First-principles data

| compound | symmetry | system | functional | remark | energy of substitution [eV] |
|---|---|---|---|---|---|
| LiZnCl3 | Cmc21, No. 36 | copper substituting for zinc (Cu_Zn), 1 in 6 | r²SCAN+D4 | doubtful: it includes the strain energy of another functional's geometry | 2.41 |
| IrBiSe | P213 | Sn substituting for Bi, 1 in 8 | hybrid DFT (HSE06) | doubtful: it includes the strain energy of another functional's geometry | 0.33 |
| alpha-Mg2C3 | - | lead substituting for magnesium (Pb_Mg), 1 in 16 | hybrid DFT (HSE06) | - | 3.61 |
| In3GaP2As2 | R3m, No. 160 | antimony substituting for arsenic (Sb_As) (site 3 of 4), 1 in 12 | PET-OMat-S (machine-learned potential) | - | 0.62 |
| chalcopyrite zinc tin arsenide | - | Re-on-Sn substitution, 1 of 8 replaced | SCAN+rVV10 | doubtful: it includes the strain energy of another functional's geometry | 2.52 |
| diamond cubic Sn | - | substitutional molybdenum impurity (Mo_Sn), 1 in 32 | DFT (PBEsol) | - | 3.56 |
| mullite-type Bi2Al4O9 | - | arsenic substituting for oxygen (As_O) (site 3 of 4), 1 in 18 | MACE-MPA-0 (machine-learned potential) | - | 7.68 |
| MgMo2O5 | Cmcm, No. 63 | sulfur substituting for oxygen (S_O) (next to 1 Mg and 3 Mo), 1 in 30 | DFT (r2SCAN) | doubtful: the cells may differ in a second way, such as a distortion that only some of them made, so their differences needn't come from the stated change | 2.13 |